Simulation summary

fluorinated monoclinic HfO2(-111) surface with 18.3 F atoms per nm², one impact of a neutral 75 eV Ar atom, polar angle 0°, aim 0.1 Å from highest Hf, trajectory clearing F at 1.8 Å above the top by 0.54 Å and Hf at the top by 0.10 Å, T_slab = 0 K, at F_max on the projectile by r2SCAN meta-GGA (remark: not checked against measurements; one trajectory, not a mean) → P.E. w.r.t. the resting slab and a non-interacting projectile 22.40 eV
a-SiO2 surface with 4.1 Si-CH3 moieties per nm², one impact of a neutral 25 eV Ar atom, straight down the normal, aimed 1.54 Å off the O atom sitting 3.2 Å below the top and 1.40 Å off the O atom sitting 5.8 Å below the top, slab at 0 K, at the point of strongest force on the projectile by HSE06 on r2SCAN geometries (remark: not checked against measurements; one trajectory, not a mean; a learned potential made the glass) → P.E. w.r.t. the resting slab and a non-interacting projectile 14.75 eV